Computed values

We ran rev-vdW-DF2 on AlMe2Cl adsorbed on TiN(111), with a full layer of NH in the places of the next N (molecular adsorption, coverage 1.08 nm⁻²) (remark: an idealized termination; a bond of the surface opens) and found that its shortest bond from adsorbate Al to surface N is 1.94 Å. We ran vdW-DF2 on AlCl3 adsorbed on θ-TaN(0001), with a full layer of NH in the places of the next N (coverage 1.12 per nm², intact) (remark: an idealized termination; a bond of the surface opens) and found that its shortest bond from adsorbate Al to surface N is 1.89 Å.